compound; space group; case; method; remark; result
ordered GaSb₀.₂₅As₀.₇₅; #215; point defect Ga_As⁰, 32-atom cell; WC; doubtful; "total spin moment ms of the cell 0.126 μB; maximum local spin moment 0.026 μB"
cubic aluminum phosphide; -; point defect Ge_Al, 1 in 16; r²SCAN; doubtful: the moment doesn't fit the electron count, so bands are partly filled on this k-mesh; "total spin moment ms of the cell 0.704 μB; maximum local spin moment 0.086 μB"
cubic aluminum nitride; #216; point defect Cd_Al, 1 in 16; WC; doubtful; "total spin moment ms of the cell 0.318 μB; maximum local spin moment 0.056 μB"
ordered In₀.₅Al₁.₅O₃; #146; point defect Hg_Al (site 2 of 3), 1 in 12; r²SCAN; -; "total spin moment ms of the cell 1 μB; maximum local spin moment 0.167 μB"
2H-copper aluminum oxide; #194; point defect Fᵢ⁰, 32-atom cell; PBE; -; "total spin moment ms of the cell 0.999 μB; maximum local spin moment 0.239 μB"
marcasite iron disulfide; #58; point defect Co_Fe, 1 in 8; PBEsol; doubtful; "total spin moment ms of the cell 0.284 μB; maximum local spin moment 0.148 μB"
Cd4HgS5; Cm; Cl substituting for S (site 3 of 5), 1 in 15; LDA; doubtful; "total spin moment ms of the cell 0.000 μB; maximum local spin moment 0.000 μB"
thorium cerium oxide Th₂CeO₆; #71; point defect Vac_Ce⁰, 36-atom cell; r²SCAN; -; "total spin moment ms of the cell 4 μB; maximum local spin moment 0.402 μB"
Ge4SnSiN8; P1; neutral N vacancy (site 2 of 8), 28-atom cell; PW91; doubtful; "total spin moment ms of the cell 0.397 μB; maximum local spin moment 0.060 μB"
RbLuOS; #160; point defect Rbᵢ⁰, 28-atom cell; PBE; -; "total spin moment ms of the cell 0.926 μB; maximum local spin moment 0.025 μB"
tantalum niobium oxide TaNbO₅; #1; point defect Ti_Ta (site 3 of 3), 1 in 6; PBE; -; "total spin moment ms of the cell 0.978 μB; maximum local spin moment 0.103 μB"
cobalt zinc silicide Co₃ZnSi₅; #156; point defect Co_Zn⁰, 36-atom cell; PBE; doubtful; total spin moment ms of the cell 0.810 μB
β-BaZrP₂O₈; -; point defect Si_P, 1 in 6; PW91; -; "total spin moment ms of the cell 1 μB; maximum local spin moment 0.340 μB"
calcite-type chromium borate; -; point defect Sn_Cr, 1 in 8; r²SCAN; -; "total spin moment ms of the cell 22 μB; maximum local spin moment 2.621 μB"
Na₃VO₄ (sodium orthovanadate); #121; point defect Ti_V, 1 in 4; r2SCAN+D3(BJ)-ATM; -; "total spin moment ms of the cell 1 μB; maximum local spin moment 0.219 μB"
Cd₄Hg₂STe₅; #156; point defect Vac_Cd⁰ (site 4 of 4), 36-atom cell; PBEsol; -; "total spin moment ms of the cell 0.002 μB; maximum local spin moment 0.000 μB"
H₂CoO₂; #12; point defect Fe_Co, 1 in 10; LDA+U; -; "total spin moment ms of the cell 1.003 μB; maximum local spin moment 3.784 μB"
Mg₂SiO₄ (magnesium orthosilicate); #227; point defect Cu_Mg, 1 in 16; r²SCAN; -; "total spin moment ms of the cell 1 μB; maximum local spin moment 0.654 μB"
InAlS3; R-3; Zn substituting for Al, 1 in 6; PBEsol; doubtful: the moment doesn't fit the electron count, so bands are partly filled on this k-mesh; "total spin moment ms of the cell 0.750 μB; maximum local spin moment 0.115 μB"
GaAl2B3N6; Cm; neutral N vacancy (next to 2 Al and 2 B), 36-atom cell; PBEsol; -; "total spin moment ms of the cell 0.999 μB; maximum local spin moment 0.181 μB"
gallium aluminum oxide GaAlO₃; #155; point defect Zn_Al, 1 in 8; r²SCAN; -; "total spin moment ms of the cell 1 μB; maximum local spin moment 0.131 μB"
GaSe (gallium selenide); -; point defect Vac_Ga⁰ in a sheet, 32-atom cell; PBEsol; doubtful; "total spin moment ms of the cell 0.484 μB; maximum local spin moment 0.045 μB"
ScInAl2O6; R3; neutral In vacancy, 40-atom cell; PBEsol; -; "total spin moment ms of the cell 3 μB; maximum local spin moment 0.294 μB"
ordered MoSe₁.₅Te₀.₅; #156; point defect In_Mo (next to 3 Se and 3 Te), 1 in 8; HSE06; doubtful; "total spin moment ms of the cell 0.500 μB; maximum local spin moment 0.098 μB"